Simulation summary

Task: estimate the ωB97X-D3(BJ) result for gaseous Hf(N(SiH3)2)I3.
Answer: dipole moment 2.38 D

Task: estimate the ωB97M-V without VV10//ωB97X-D3(BJ) result for gaseous WCl4 (name: tungsten tetrachloride).
Answer: dipole moment 0.00 D

Task: estimate the ωB97X-D3(BJ) result for gaseous Si(CH3)2(NH2)(N(CH3)2).
Answer: dipole moment 0.47 D

Q: What does ωB97X-D3(BJ) give for gaseous Si(OOH)(OSiH3)3?
A: The dipole moment is 1.13 D.

Task: estimate the PBE0-D3(BJ) result for gaseous MgCl(SMe).
Answer: dipole moment 1.70 D, HOMO energy -6.81 eV, calculated HOMO-LUMO gap 5.26 eV, zero-point energy 105.4 kJ/mol, standard entropy at 298 K 343 J/(mol K) and harmonic wavenumber of the strongest infrared band 584 cm-1

Task: estimate the ωB97M-V without VV10//ωB97X-D3(BJ) result for gaseous Ga(OiPr) (name: isopropoxogallium).
Answer: dipole moment 0.88 D

Task: estimate the PBE0-D3(BJ) result for gaseous Li(iPr-amd) (iPr-amd: N,N'-diisopropylacetamidinato).
Answer: dipole moment 1.89 D, HOMO energy -4.96 eV, calculated HOMO-LUMO gap 4.42 eV, zero-point energy 641.9 kJ/mol, standard entropy at 298 K 476 J/(mol K) and harmonic wavenumber of the strongest infrared band 1563 cm-1

Q: What does scalar-relativistic r²SCAN give for an isolated Cr⁰–Fe⁰ atom pair (sign convention: + for a positive Fe end, state: lowest found)?
A: The dipole moment (0.5 Å apart) is -0.61 D, the dipole moment (0.6 Å apart) is -1.17 D, the dipole moment (0.7 Å apart) is -1.42 D, the dipole moment (0.8 Å apart) is -1.47 D, the dipole moment (0.9 Å apart) is -1.36 D and the dipole moment (1 Å apart) is -1.30 D.

Task: estimate the PBE0-D3(BJ) result for gaseous PCl2(NHMe).
Answer: dipole moment 3.11 D, HOMO energy -7.70 eV, calculated HOMO-LUMO gap 6.83 eV, zero-point energy 153.7 kJ/mol, standard entropy at 298 K 359 J/(mol K) and harmonic wavenumber of the strongest infrared band 473 cm-1

Q: What does PBE0-D3(BJ) give for gaseous Ru(acac)2(cod) (acac: acetylacetonato, cod: 1,5-cyclooctadiene)?
A: The dipole moment is 0.87 D, the HOMO energy is -5.57 eV, the calculated HOMO-LUMO gap is 4.71 eV, the zero-point energy is 1081.6 kJ/mol, the standard entropy at 298 K is 667 J/(mol K) and the harmonic wavenumber of the strongest infrared band is 1651 cm-1.

Q: What does PBE0-D3(BJ) give for gaseous MoOI3?
A: The dipole moment is 0.97 D, the HOMO energy is -6.76 eV, the calculated HOMO-LUMO gap is 2.51 eV, the zero-point energy is 13.7 kJ/mol and the standard entropy at 298 K is 422 J/(mol K).

Task: estimate the ωB97M-V without VV10//ωB97X-D3(BJ) result for gaseous TaOBr2 (name: dibromooxotantalum).
Answer: dipole moment 1.83 D